First-principles data

When Ti dopant at the coincidence-site-lattice interface between Mo(110) and two stacked graphene sheets (one solute atom per 1.12 nm², matched at 16:22 surface cells, rotated by 6.2°, graphene strained by -0.1% and -2.6%) is calculated with r2SCAN+rVV10 (remark: not checked against measurements; an idealized interface, with no sites tried inside the graphene), the free-surface segregation energy from a substitutional site in bulk Mo (negative if bound) (solute on the graphene fracture surface) is 4.34 eV.
When Pd-segregated Mo(110)/TiN(001) coincidence interface (one solute atom per 0.84 nm², matched at 12:10 surface cells, rotated by 26.2°, TiN strained by -1.9% and -4.1%) is calculated with r²SCAN (remark: not checked against measurements; an idealized interface, with no sites tried inside the TiN; the fracture surfaces are metastable), the free-surface segregation energy of a solute from a substitutional site in bulk Mo to the Mo fracture surface (negative if bound) is -1.98 eV.